First-principles data

ordered InP0.5Sb0.5 in #115, constrained to the In2AsSb lattice; PBE+D3 (remark: without LO-TO splitting); highest-frequency Γ mode without LO–TO splitting 268 1/cm
MgSnSTe in P4/mmm, at 4 GPa; r²SCAN; cell parameter a 4.160 Å; lattice constant c 5.603 Å; ρ_calc 5.185 g/cm³; mean distance to the closest neighbouring atom 2.801 Å; mean bond length between the Mg site and its 6 nearest neighbours 2.895 Å